First-principles data

MoMnLaCaO₆ (space group #7) by r2SCAN+U -> phonon cut-off frequency ν_max 714 cm^-1, maximum longitudinal phonon frequency at the Gamma point 707 cm^-1, mean vibrational frequency 308 cm^-1, TD derived from the average phonon frequency 590 K, largest phonon band gap 37 cm^-1, vibrational zero-point energy 57.2 meV atom⁻¹
rock salt germanium selenide by r2SCAN (remark: may be too low, without LO-TO splitting) -> phonon cut-off frequency ν_max 182 cm^-1
Y5N (space group R-3m) by r2SCAN -> phonon cut-off frequency ν_max 384 cm^-1, mean vibrational frequency 161 cm^-1, TD derived from the average phonon frequency 310 K, largest phonon band gap 48 cm^-1, vibrational zero-point energy 30.0 meV atom⁻¹, specific heat at constant volume at 298 K 0.306 J g⁻¹ K⁻¹
AgBaF₆ (space group #166) by r2SCAN (remark: has imaginary modes; may be too low, without LO-TO splitting) -> phonon cut-off frequency ν_max 565 cm^-1
Ba₃SiS₅ (space group #140) by r2SCAN+rVV10 -> phonon cut-off frequency ν_max 577 cm^-1, maximum longitudinal phonon frequency at the Gamma point 576 cm^-1, mean vibrational frequency 190 cm^-1, TD derived from the average phonon frequency 364 K, largest phonon band gap 153 cm^-1, vibrational zero-point energy 35.3 meV atom⁻¹
beta-sodium borohydride (space group #137) by r2SCAN -> phonon cut-off frequency ν_max 2465 cm^-1, mean vibrational frequency 985 cm^-1, TD derived from the average phonon frequency 1890 K, largest phonon band gap 1069 cm^-1, vibrational zero-point energy 183.2 meV atom⁻¹, specific heat at constant volume at 298 K 1.88 J g⁻¹ K⁻¹
FeLuBa₂O₆ (space group #225) by r2SCAN+U -> phonon cut-off frequency ν_max 666 cm^-1, mean vibrational frequency 293 cm^-1, TD derived from the average phonon frequency 561 K, largest phonon band gap 75 cm^-1, vibrational zero-point energy 54.4 meV atom⁻¹, specific heat at constant volume at 298 K 0.343 J g⁻¹ K⁻¹
lithium arsenate (Li₃AsO₄) (space group #31) by r2SCAN -> phonon cut-off frequency ν_max 899 cm^-1, maximum longitudinal phonon frequency at the Gamma point 899 cm^-1, mean vibrational frequency 435 cm^-1, TD derived from the average phonon frequency 835 K, largest phonon band gap 196 cm^-1, vibrational zero-point energy 80.9 meV atom⁻¹
NiBa₄SbO₈ (space group #65) by r2SCAN+U -> phonon cut-off frequency ν_max 668 cm^-1, mean vibrational frequency 272 cm^-1, TD derived from the average phonon frequency 521 K, largest phonon band gap 0 cm^-1, vibrational zero-point energy 50.5 meV atom⁻¹, specific heat at constant volume at 298 K 0.344 J g⁻¹ K⁻¹
MnSc2Se2S2 (space group Cm) by r2SCAN -> phonon cut-off frequency ν_max 361 cm^-1, maximum longitudinal phonon frequency at the Gamma point 357 cm^-1, mean vibrational frequency 185 cm^-1, TD derived from the average phonon frequency 356 K, largest phonon band gap 0 cm^-1, vibrational zero-point energy 34.5 meV atom⁻¹
In₅La₃O₁₂ (space group #230) by r2SCAN -> phonon cut-off frequency ν_max 654 cm^-1, mean vibrational frequency 297 cm^-1, TD derived from the average phonon frequency 570 K, largest phonon band gap 30 cm^-1, vibrational zero-point energy 55.3 meV atom⁻¹, specific heat at constant volume at 298 K 0.346 J g⁻¹ K⁻¹
monoclinic perovskite bismuth scandate by r2SCAN -> phonon cut-off frequency ν_max 662 cm^-1, mean vibrational frequency 307 cm^-1, TD derived from the average phonon frequency 588 K, largest phonon band gap 30 cm^-1, vibrational zero-point energy 57.0 meV atom⁻¹, specific heat at constant volume at 298 K 0.335 J g⁻¹ K⁻¹